First-principles data

Task: estimate the a learned potential, on a structure that the potential relaxed and DFT didn't result for KBiTiVO6 (space group Pma2).
Answer: volume by a learned potential, on a structure that it relaxed and DFT didn't 12.45 Å³ per atom, formation energy by a learned potential, on a structure that it relaxed and DFT didn't -2.404 eV per atom and energy above rivals by a learned potential, on a structure that it relaxed and DFT didn't 22 meV per atom

Task: estimate the r²SCAN result for Ag3PS4 (space group Pmn21).
Answer: shear modulus 11 GPa and Young's modulus 32 GPa

Task: estimate the the bands' velocities (r2SCAN, with PBEsol's spin-orbit correction) result for Li3BiTe (space group I4/mmm) (spin-orbit: if heavy).
Answer: plasma energy in r2SCAN, with any correction for spin-orbit coupling 3.83 eV

Task: estimate the r2SCAN+rVV10 result for Th2SCl2 (space group R-3m).
Answer: formation energy -2.10 eV per atom